When monoclinic Na₂CeBiS₄ (#10) is calculated with r2SCAN meta-GGA, the number of 3p electrons per sulfur atom in filled states is 4.8 and the occupied S 3p band center relative to the valence band maximum is -3.25 eV.
We ran r2SCAN+rVV10 on monoclinic C₈H₂O₄Cl₄ (#14) and found that its number of 3p electrons per chlorine atom in filled states is 5.0 and its occupied Cl 3p band center relative to the valence band maximum is -3.12 eV.
We ran r2SCAN meta-GGA on Y2Cu5Ga3 (Ibam) and found that its number of 4d electrons per yttrium atom in filled states is 2.1, its yttrium 4d band centre (filled states only, Fermi level at zero) is -2.31 eV, its number of 3d electrons per copper atom in filled states is 9.7, its copper 3d band centre (filled states only, Fermi level at zero) is -3.26 eV, its number of 4s electrons per gallium atom in filled states is 1.3 and its gallium 4s band centre (filled states only, Fermi level at zero) is -6.72 eV.
When tetragonal Sc₂Ni₂Au (#127) is calculated with r2SCAN meta-GGA, the number of 3d electrons per scandium atom in filled states is 1.9, the scandium 3d band centre (filled states only, Fermi level at zero) is -2.37 eV, the number of 3d electrons per nickel atom in filled states is 8.9, the nickel 3d band centre (filled states only, Fermi level at zero) is -2.00 eV, the number of 5d electrons per gold atom in filled states is 9.6 and the gold 5d band centre (filled states only, Fermi level at zero) is -5.10 eV.
We ran r2SCAN meta-GGA on monoclinic BaRuGa₃ (#8) and found that its number of 4p electrons per gallium atom in filled states is 2.2 and its gallium 4p band centre (filled states only, Fermi level at zero) is -2.74 eV.
We ran r2SCAN meta-GGA on LaIrAsF (P4/nmm) and found that its number of 4s electrons per arsenic atom in filled states is 1.5, its arsenic 4s band centre (filled states only, Fermi level at zero) is -12.41 eV, its number of 4p electrons per arsenic atom in filled states is 3.4, its arsenic 4p band centre (filled states only, Fermi level at zero) is -4.77 eV, its number of 2p electrons per fluorine atom in filled states is 5.5 and its fluorine 2p band centre (filled states only, Fermi level at zero) is -7.39 eV.
When orthorhombic Sr₈As₂P₃ (#65) is calculated with r2SCAN+rVV10, the number of 4s electrons per arsenic atom in filled states is 1.8, the arsenic 4s band centre (filled states only, Fermi level at zero) is -10.54 eV, the number of 4p electrons per arsenic atom in filled states is 4.9, the arsenic 4p band centre (filled states only, Fermi level at zero) is -2.50 eV, the number of 3p electrons per phosphorus atom in filled states is 4.9 and the phosphorus 3p band centre (filled states only, Fermi level at zero) is -2.40 eV.
We ran r2SCAN+rVV10 on monoclinic GeOF₂ (#4) and found that its number of 2p electrons per fluorine atom in filled states is 5.5 and its occupied F 2p band center relative to the valence band maximum is -2.26 eV.